Computed values

Within BEEF-vdW, Lu substituting for Sr in SrCuSb (P63/mmc) (12.5% Lu) is found to have a density of states within about 0.4 eV of the Fermi level of 0.354 states/eV per atom.
Within DFT-r2SCAN, a neutral oxygen interstitial defect in tetragonal Rh<sub>5</sub>GaS<sub>8</sub> (I-4m2, no. 119) (28-atom supercell) is found to have a density of states within about 0.4 eV of the Fermi level of 0.424 states/eV per atom.
Within DFT-HSE06, a substitutional tin impurity at the germanium site in hexagonal Ni<sub>2</sub>Ge (P6<sub>3</sub>/mmc, no. 194) (site fraction 1/12) is found to have a density of states within about 0.4 eV of the Fermi level of 0.395 states/eV per atom.
Within vdW-DF3-opt1, a ruthenium substitutional in fcc Au (site fraction 1/27) is found to have a density of states within about 0.4 eV of the Fermi level of 0.443 states/eV per atom.
A neutral calcium vacancy (site 2 of 2) in tetragonal Ca<sub>3</sub>Pt<sub>4</sub>Ga<sub>4</sub> (I-42m, no. 121) (33-atom supercell) was studied in vdW-DF, where its density of states within about 0.4 eV of the Fermi level equals 0.397 states/eV per atom.
NbFe2 (Fd-3m) was studied in TM, where its density of states within about 0.4 eV of the Fermi level equals 1.144 states/eV per atom, its spin polarisation near the Fermi level equals -4.86 % and its largest spin moment on one atom equals 1.433 μB.
A substitutional indium impurity at the silver site in cubic AgCuSn (F-43m, no. 216) (site fraction 1/8) was studied in DFT-HSE06, where its density of states within about 0.4 eV of the Fermi level equals 0.325 states/eV per atom.
Within DFT-PBEsol, tetragonal CaRhGa<sub>3</sub> (I4mm, no. 107) is found to have a density of states within about 0.4 eV of the Fermi level of 0.474 states/eV per atom.
Ta2TiSi3C6 (P3m1) was studied in r2SCAN+D3(BJ), where its density of states within about 0.4 eV of the Fermi level equals 0.288 states/eV per atom.
Within BEEF-vdW, a neutral gallium vacancy (4-fold site) in tetragonal Ga<sub>3</sub>S<sub>4</sub> (I4<sub>1</sub>/amd, no. 141) (28-atom supercell) is found to have a density of states within about 0.4 eV of the Fermi level of 0.137 states/eV per atom.
Within DFT-r2SCAN, orthorhombic Ba<sub>3</sub>Ag<sub>5</sub> (Cmcm, no. 63) is found to have a density of states within about 0.4 eV of the Fermi level of 0.466 states/eV per atom.
Within DFT-r2SCAN, tetragonal Ti<sub>2</sub>FeCoSb<sub>2</sub> (P-4m2, no. 115) is found to have a density of states within about 0.4 eV of the Fermi level of 0.361 states/eV per atom, a spin polarisation near the Fermi level of -72.32 % and a largest spin moment on one atom of 1.819 μB.
A neutral oxygen interstitial defect in hexagonal Sr<sub>4</sub>Mg<sub>3</sub> (P6/mmm, no. 191) (42-atom supercell) was studied in DFT-PBEsol, where its density of states within about 0.4 eV of the Fermi level equals 1.030 states/eV per atom.
A neutral aluminum-on-cobalt antisite in tetragonal ordered TiMnCoGa<sub>0.5</sub>Al<sub>0.5</sub> (P-4m2, no. 115) (32-atom supercell) was studied in r2SCAN+rVV10 (remark: doubtful), where its density of states within about 0.4 eV of the Fermi level equals 0.779 states/eV per atom, its spin polarisation near the Fermi level equals -33.67 %, its net spin moment of the cell equals 29.73 μB and its largest spin moment on one atom equals 3.472 μB.
A substitutional bismuth impurity at the antimony site (9-fold site) in hexagonal BaPd<sub>6</sub>Sb<sub>4</sub> (P-6m2, no. 187) (site fraction 1/12) was studied in DFT-HSE06, where its density of states within about 0.4 eV of the Fermi level equals 0.369 states/eV per atom.
rhombohedral CoSnO<sub>3</sub> (R-3, no. 148) was studied in DFT-PBEsol, where its density of states within about 0.4 eV of the Fermi level equals 0.593 states/eV per atom, its spin polarisation near the Fermi level equals -98.28 % and its largest spin moment on one atom equals 2.537 μB.
A neutral H interstitial in D019 Mg3Y (P63/mmc) (24-atom cell) was studied in DFT-PBEsol, where its density of states within about 0.4 eV of the Fermi level equals 0.700 states/eV per atom.
A neutral iridium vacancy (next to 12 Ir) in cubic ZrIr<sub>7</sub> (Fm-3m, no. 225) (32-atom supercell) was studied in r2SCAN+SOC, where its density of states within about 0.4 eV of the Fermi level equals 0.720 states/eV per atom.
Within SCAN+rVV10, a neutral palladium-on-copper antisite in orthorhombic Pd<sub>5</sub>Au<sub>2</sub>Cu (Pbam, no. 55) (32-atom supercell) is found to have a density of states within about 0.4 eV of the Fermi level of 1.103 states/eV per atom.
A neutral barium vacancy (site 2 of 2) in trigonal LiBa<sub>3</sub>Ru<sub>2</sub>O<sub>9</sub> (P-3m1, no. 164) (30-atom supercell) was studied in r2SCAN+rVV10, where its density of states within about 0.4 eV of the Fermi level equals 0.622 states/eV per atom.
Within HSE03, a neutral carbon vacancy (next to 3 Ta and 3 Y) in triclinic Y<sub>2</sub>Ta<sub>2</sub>C<sub>3</sub> (P-1, no. 2) (35-atom supercell) is found to have a density of states within about 0.4 eV of the Fermi level of 0.375 states/eV per atom.
A substitutional gallium impurity at the cadmium site (4-fold site) in rhombohedral NaCd<sub>4</sub>As<sub>3</sub> (R-3m, no. 166) (site fraction 1/16) was studied in DFT-PBEsol, where its density of states within about 0.4 eV of the Fermi level equals 0.112 states/eV per atom.
Within HISS, a neutral silver-on-scandium antisite in cubic Sc<sub>2</sub>IrAg (Fm-3m, no. 225) (32-atom supercell) is found to have a density of states within about 0.4 eV of the Fermi level of 0.430 states/eV per atom.
Within DFT-PBEsol, a neutral W-on-Mo antisite (site 2 of 3) in W7Mo5 (Cmmm) (24-atom cell) is found to have a density of states within about 0.4 eV of the Fermi level of 0.555 states/eV per atom.